Simulation summary

FeTiN in P4/nmm by AM05 → net moment 0.75 μB per atom
Al5Ni2RuTi2 in P4/mmm by PET-OMat-S (machine-learned potential) → volume 14.1 Å³ per atom
ordered Sn0.125Ge0.75Si0.125 in Amm2 by DFT (PBEsol) → theoretical band gap 0.00 eV
monoclinic purple tungsten oxide, +1.5% (001) biaxial strain, out-of-plane dimension fixed by r2SCAN+SOC → theoretical band gap 0.00 eV